Simulation summary

formula; symmetry; case; method; remark; energy of formation [eV]
CaCu4In; F-43m; neutral Ca-on-In antisite, 24-atom cell, from the pure elements; DFT-LDA; doubtful: it includes the strain energy of another functional's geometry; 0.5
Al3GaIn4P8; Pm, no. 6; point defect V_Al[0] (site 1 of 3), 32-atom supercell, referenced to the pure elements; r2SCAN meta-GGA; -; 5.0
As2NiSrV; I-4m2, no. 119; point defect Vac_V[0], 25-atom supercell, referenced to the pure elements; PET-OMat-S (machine-learned potential); -; 0.4
Rh3Pt5; C2; neutral Pt vacancy (next to 6 Pt and 6 Rh), 32-atom cell, Pt-rich; AM05; doubtful: it includes the strain energy of another functional's geometry; 1.7
Ag3GaY4; R-3m, no. 166; point defect V_Ag[0] (site 1 of 2), 32-atom supercell, referenced to the pure elements; GGA-PBEsol; -; 1.5
Ca2Mg5Y; I4/mmm; neutral Ca interstitial, 32-atom cell, from the pure elements; MACE-MPA-0 (machine-learned potential); -; 1.5
Fe5GaP; P4/mmm, no. 123; point defect Fe_P[0], 28-atom supercell, referenced to the pure elements; DFT-LDA; doubtful: it includes the strain energy of another functional's geometry; 3.3
CaGa2In2; I4/mmm, no. 139; point defect Ca_i[0], 25-atom supercell, referenced to the pure elements; DFT-LDA; doubtful: it includes the strain energy of another functional's geometry; 0.2
MgIr2Sn2; Pmmn; neutral Ir vacancy (8-fold site), 30-atom cell, from the pure elements; HSE06 hybrid DFT; doubtful: it includes the strain energy of another functional's geometry; 1.1
GaIn2N6Sc3; Amm2, no. 38; point defect V_N[0] (site 6 of 6), 24-atom supercell, referenced to the pure elements; HSE06 hybrid DFT; doubtful: it includes the strain energy of another functional's geometry; 3.2
Ge2Si7Sn7; P2, no. 3; point defect V_Sn[0] (site 1 of 5), 32-atom supercell, referenced to the pure elements; r2SCAN+rVV10; doubtful: it includes the strain energy of another functional's geometry; 2.1
Ge2Sn; Pmm2, no. 25; point defect F_i[0], 24-atom cell, Sn-rich growth conditions; HSE06 hybrid DFT; doubtful: it includes the strain energy of another functional's geometry; -1.9
AsNi2PRh2; P4mm, no. 99; point defect Rh_As[0], 24-atom supercell, referenced to the pure elements; PET-OMat-S (machine-learned potential); -; 2.9
Al7As8Ga; Amm2, no. 38; point defect V_As[0] (site 3 of 5), 64-atom supercell, referenced to the pure elements; PET-OMat-S (machine-learned potential); -; 3.7
Cd2Mg2S3Se; Cmmm, no. 65; point defect V_Cd[0], 32-atom supercell, referenced to the pure elements; optB88-vdW; doubtful: it includes the strain energy of another functional's geometry; 2.4
GeY2; P31m, no. 157; point defect V_Y[0] (12-fold site), 27-atom cell, Y-rich growth conditions; r2SCAN meta-GGA; -; 1.5